Simulation summary

| Compound | Symmetry | Case | Theory | Remark | Result |
|---|---|---|---|---|---|
| aqueous [Ga(OH)(H2O)5]²⁺ | - | octahedral, singlet | B3LYP-D4/C-PCM with no outer waters | - | highest harmonic vibrational frequency 3814 cm-1 |
| gas-phase reaction Nb((CH3)3CN)(N(CH3)2)3 → Nb((CH3)3CN)(N(CH3)2)2 + N(CH3)2 | - | - | a collision-limit estimate on r²SCAN-D4//PBE0-D3(BJ) with Lindemann falloff | not checked against measurements | log10 of the upper limit to the rate constant in s⁻¹ at 300 °C in 100 Pa of N₂ -9.4 |
| [Ge(C₄H₃O₆)(OH)₃]²⁻ dissolved in water | - | trigonal bipyramidal, singlet, ligand bound by 1 alcohol O and 1 carboxyl O, protonated at alcohol O; ligand, in any protonation state: L-tartrate | ωB97M-V/SMD//B3LYP-D4 with no outer waters | - | Wiberg bond order from Ge to the ligand's alcohol O 0.67; WBI(Ge–O_carboxyl) 0.40; Ge–OH Wiberg bond index (min) 0.65; maximum Ge–OH Wiberg bond index 0.71 |
| Ir_5/β-Si₃N₄(0001) (bare surface) | - | lowest-energy structure found, unreacted with the surface | PBEsol | the same calculation in r2SCAN+rVV10 missed its lab check; the surface is metastable, as it has a lower form; the flat form isn't level | energy per atom to break the cluster up completely into isolated adatoms on the surface 0.12 eV; energy cost of splitting off one atom as an isolated adatom -0.01 eV; energy per atom relative to the bulk metal 1.39 eV; E_bind per atom, free-atom reference (positive = stable) 6.98 eV; fragmentation energy, N → 3 + 2 atoms, both fragments adsorbed -0.97 eV |
| W_Al defect 2.2 Å beneath the Al/Ir-terminated (110) surface of IrAl | - | - | BEEF-vdW on rescaled rev-vdW-DF2 geometries | the same calculation in rev-vdW-DF2 missed its lab check on pure metals | formation energy of substitutional W on the Al site (referenced to the elemental solids) 2.36 eV; segregation energy ΔE_seg referenced to a like site 4.4 Å beneath the surface (negative values favour this site) -0.93 eV |
| N-transfer step from adsorbed CH₂N to the Ru(10-11) surface, CH₂N* → CH₂* + N* | - | - | harmonic transition-state theory on RPBE//rev-vdW-DF2 | - | log10(k1/s⁻¹), forward step, T = 200 °C 0.9; log10(k1/s⁻¹), forward step, T = 300 °C 3.1; log10(k1/s⁻¹), forward step, T = 400 °C 4.6; log10 of the reverse reaction rate per site in s⁻¹ at unit coverages and 300 °C -1.9 |
| hydroxylated α-cristobalite SiO₂(101) with 4.9 single silanols per nm² | - | reaction O-MoOCl3* + H2S → O-MoOCl2(SH)* + HCl (co-reactant's ligand exchange; following O-H* + MoOCl4 → O-MoOCl3* + HCl; the grafted Mo is bonded to one O of the surface), 1.63 nm² supercell | r²SCAN+rVV10 | - | q_Bader of the reacting Mo atom at the TS 2.48 e; q_Bader of the reacting Cl atom at the TS -0.58 e; q_Bader of the reacting S atom at the TS -0.25 e; q_Bader of the reacting H atom at the TS 0.33 e |
| initially clean Rh(111) after adsorption of 16.1 H atoms per nm² | - | 0.75 nm² supercell | r²SCAN+rVV10 | r2SCAN+rVV10's magnetism here may be an artefact | average Bader partial charge on added H in an fcc hollow with 3-fold Rh coordination -0.15 e; mean hydrogen–rhodium bond length for added hydrogen bound to 3 rhodium atoms in a face-centered cubic hollow site 1.827 angstrom |
| cobalt | #194 | random distribution of P on the Co sublattice, concentration of 3.1 per 100 lattice sites, magnetic moments initialized parallel | PBEsol | - | root mean square deviation (RMSD) of atomic positions from the lattice sites 0.02 angstrom; largest principal strain against the perfect crystal at equal volume (in any cell, uncertain by up to 2 points) 0.2 % |
| amorphous Ga-Zn oxide (Ga:Zn = 1:2) | - | Zn atom (neighbours O at 1.89, 1.95 and 1.96 Å; nearest metal Ga at 2.94 Å; 3.89 Å from the defect) at an O vacancy (charge +1; the missing O was bonded to 1 Ga and 3 Zn; nearest metals Ga at 1.9 Å, Zn at 2.2 Å, Zn at 2.3 Å, Zn at 2.5 Å and Zn at 3.5 Å) | LAK on r²SCAN geometries | a learned potential made the glass; it may ionize in a larger cell; this form is never the stable one in HSE06 | Ns↑ − Ns↓ in the atom's PAW sphere 0.005 electrons; spin-up minus spin-down p occupancy of the atom's PAW sphere 0.002 electrons; spin-up minus spin-down d occupation in the atom's PAW sphere 0.000 electrons |
| Te + Cs system (two neutral atoms in free space) | - | pair energy minus the sum of the isolated-atom energies, lowest state found | scalar-relativistic Hartree-Fock | not checked against measurements | interaction energy at a separation of 0.8 Å 821.9 eV; interaction energy at a separation of 0.9 Å 530.2 eV; interaction energy at a separation of 1 Å 347.9 eV; interaction energy at a separation of 1.1 Å 235.0 eV; interaction energy at a separation of 1.2 Å 163.2 eV; interaction energy at a separation of 1.3 Å 115.7 eV |
| perovskite-phase SrTiO₃ with Hf occupying 1 of the Ti sites in 8 formula units | - | stress-free, space group R3, pseudocubic axes a ≤ b ≤ c | LDA | not checked against measurements; omits the quantum motion that keeps real SrTiO3 non-polar; includes local shifts around the defects | site-averaged Ti polar displacement δa 0.050 angstrom; avg. Ti polar shift ∥ b 0.050 angstrom; average polar displacement of Ti along c 0.050 angstrom |
| rutile stannic oxide | - | substitutional Nb impurity at the Sn site neighboring a substitutional N impurity at the O site, charge 0, atom: Sn with 5 O at 2.05 to 2.08 Å and 1 N at 2.08 Å, 2.1 Å from the defect | PBEsol ΔSCF on r²SCAN geometries | such values missed their lab check, which had only other elements | change in tin 3d binding energy from its perfect-crystal value -0.20 eV |
| first intermediate in the aqueous cleavage of the Si-N bond of Si(CH3)2(NH2)-NHSiH3 (a cluster model of SiCN) by HF with H3O⁺ | - | 3 further explicit waters, etchant at 1 mol/L, its parts already together, associative path; at this point: adduct | B3LYP-D4/C-PCM | - | internuclear distance of the scissile Si–N bond to the leaving group 1.789 angstrom; new Si–F bond length 1.787 angstrom; new bond–leaving group bond angle 87 ° |
| diamond (carbon) | - | substitutional Gd impurity, defects of charge -1 at 1 × 10²⁰ cm⁻³, no scattering by free electrons or holes | r²SCAN + T-matrix and Boltzmann transport | this method missed its lab check on dopants that give free carriers | mean inverse phonon lifetime at 4 THz from the defect mass difference alone 15 ns⁻¹; mean inverse phonon lifetime at 6 THz from the defect mass difference alone 690 ns⁻¹; mean inverse phonon lifetime at 8 THz from the defect mass difference alone 390 ns⁻¹; mean inverse phonon lifetime at 12 THz from the defect mass difference alone 83 ns⁻¹; mean inverse phonon lifetime at 16 THz from the defect mass difference alone 56 ns⁻¹; mean inverse phonon lifetime at 24 THz from the defect mass difference alone 76 ns⁻¹ |
| a free-standing (110) film of 7 cation layers cut from zinc blende (F-43m) AlN | - | indexed on a 4.4 × 4.4 × 4.4 Å cell, bare | r²SCAN+rVV10 | not checked against measurements | mean nearest-neighbor cation–anion distance in cation layer 1 from the surface (two-face average) 1.801 angstrom; mean nearest-neighbor cation–anion distance in cation layer 2 from the surface (two-face average) 1.885 angstrom; mean nearest-neighbor cation–anion distance in cation layer 3 from the surface (two-face average) 1.894 angstrom; mean nearest-neighbor cation–anion distance in cation layer 4 from the surface (two-face average) 1.889 angstrom |
| surface reaction CCC_ads → C2_ads + C_ads at the Si-terminated (10-12) surface of TaSi₂ | - | - | rev-vdW-DF2 | not checked against measurements; the surface itself rearranges | reaction energy E_rxn, non-interacting separate adsorbates 0.87 eV |
| amorphous ternary oxide containing indium and zinc in a mole ratio of 1 to 5 | - | O atom (bonded to 4 Zn at 1.87 to 1.98 Å), defect-free, melt-quenched sample 1 | LAK on r²SCAN geometries | such values missed their lab check; a learned potential made the glass; the sign means little, as η is near 1 | ¹⁷O QCC (C_Q) 1.32 MHz |
| non-crystalline In–Ga–Zn oxide with [In]:[Ga]:[Zn] = 2:3:1 | - | O atom (bonded to 2 In and 1 Ga; 3.43 Å from the defect) at interstitial H (charge +1; as a hydroxyl; nearest metals Ga at 2.6 Å, In at 2.6 Å, Ga at 2.7 Å, In at 2.8 Å and In at 3.0 Å) | LAK on r²SCAN geometries | such values missed their lab check; a learned potential made the glass | ¹⁷O QCC (C_Q) 4.75 MHz |
| uncovered (100) face of copper | - | Cl atom (bonded to 4 Cu of the surface) of reacted MoO2Cl2 (split into ClMoO2 (on Cu) and Cl (on Cu)), 0.99 nm⁻² coverage | PBEsol ΔSCF on r²SCAN+rVV10 geometries | its lab check passed, but had no case like this; other products may be lower | Cl 2p3/2 binding energy (referenced to the Fermi level, calibrated to one measured line) 198.77 eV |
| missing oxygen atom in an amorphous InGaZnO₄ network quenched at 270 K/ps | - | - | HSE06 + transition-state theory with r²SCAN prefactors | a learned potential made the glass; not checked against measurements | standard deviation over samples of the activation energy of the defect's diffusivity at charge +2, 100 to 400 °C 0.27 eV |
| gas-phase reaction Ir(Me-amd)(CO)2 → Ir(CO)2 + Me-amd | - | Me-amd: N,N'-dimethylacetamidinate | a collision-limit estimate on PBE0-D3(BJ) with Lindemann falloff | not checked against measurements; spin-orbit coupling is treated only roughly | log10 of the upper limit to the rate constant in s⁻¹ at 300 °C in 100 Pa of N₂ -18.5 |
| water-induced Si–C bond rupture in a low-κ organosilicate modeled as a Si(CH₃)₂(OH)-CH₃ cluster in aqueous solution | - | 3 further explicit waters, in pure water, dissociative path | LC-ωPBE-D3(BJ)/SMD//B3LYP-D4 | this method missed its lab check | largest free energy barrier at 25 °C measured from the reactants or any preceding minimum 203.8 kJ/mol; log10(k_Eyring/s⁻¹) per bond at 25 °C in pure water -22.9 |
| non-crystalline In–Ga–Zn oxide with [In]:[Ga]:[Zn] = 2:1:1 | - | O atom (bonded to 1 In, 1 Ga and 1 Zn at 1.84 to 2.12 Å) (the higher in coupling of 2 such), defect-free, melt-quenched sample 5 | HSE06 on r²SCAN geometries | such values missed their lab check; a learned potential made the glass | ¹⁷O QCC (C_Q) 5.90 MHz |
| Ga vacancy with added 3 H near the interface of amorphous Al₂O₃ on amorphous InGa₃Zn₂O₈ | - | 2.2 angstroms inside the InGa₃Zn₂O₈ (amorphous) from interface 1 | HSE06 | one site in one model; a metastable level; includes a wider rearrangement of the stack; this method missed its lab check | thermodynamic transition level ε(+2/+1) relative to the valence band maximum of amorphous InGa₃Zn₂O₈ 1.83 eV |
| gas-phase dissociation V(NEtMe) → V + NEtMe | - | - | CCSD(T)//ωB97X-D3(BJ) | not checked against measurements; a ground state's spin is unsure | ΔE_diss(0 K) 2.98 eV |
| interstitial O in amorphous Ga-Zn oxide (Ga:Zn = 2:1) | - | at a site where it rests at charge 0 as a peroxide ion, with O bonded to Ga at 1.89 Å, Zn at 2.10 Å, and O bonded to Ga at 1.95 Å, Zn at 2.16 Å, Zn at 2.22 Å, Fermi level at the conduction band minimum, against ½O2 | r²SCAN | a learned potential made the glass; not checked against measurements, and a related check on crystals missed; a single hole may be bound too weakly; one site in one model | formation energy in charge state -1 -0.28 eV |
| wz-AlN with a cation-site Sc concentration of 50% | - | (0001) film, in-plane biaxial strain +1%, a single quasi-random Al₂₄Sc₂₄N₄₈ configuration, best (lowest) unconstrained path found for reversing P in 48 f.u. | HSE06 on r²SCAN+rVV10 geometries | - | theoretical band gap Eg (at the transition state) 2.55 eV |
| SiH₄ on fluorinated bixbyite Y₂O₃(111) (9.3 F/nm²) | - | adsorbed without dissociation, 0.52/nm² | r²SCAN+rVV10 | one of several forms of this termination | adsorbate charge state from Bader charge analysis (net charge, electron gain negative) 0.05 e; vacuum energy level shift on adsorption 0.48 eV |
| gas-phase reaction SiH2Me2 + NH3 → SiH2Me(NH2) + CH4 | - | - | transition-state theory on r²SCAN-D4//PBE0-D3(BJ) | not checked against measurements; the barrier from the reactants' complex may be much higher | log10(k′/s⁻¹), with k′ the pseudo-first-order rate constant at 100 Pa co-reactant and 200 °C -18.4; log10(k′/s⁻¹), with k′ the pseudo-first-order rate constant at 100 Pa co-reactant and 300 °C -14.7; log10(k′/s⁻¹), with k′ the pseudo-first-order rate constant at 100 Pa co-reactant and 400 °C -12.0 |
| OH-terminated amorphous TiO₂ (4.1 OH nm⁻²) | - | tetrakis(dimethylamido)molybdenum adsorbed, at a gas pressure of 10 Pa, in a 1.46 nm² simulation cell | transition-state theory on r²SCAN+rVV10 | not checked against measurements; an electron probably moves on adsorption; one patch of a glass that a learned potential made | log10 θ_mol,eq (fractional, non-reactive) at 250 °C 0.0 |
| gaseous Co(SiCl3)(CO)4 | - | name: tetracarbonyl(trichlorosilyl)cobalt | B2GP-PLYP-D3(BJ)//ωB97X-D3(BJ) | not checked against measurements; the double hybrid and the other functionals disagree | vertical IE 10.43 eV |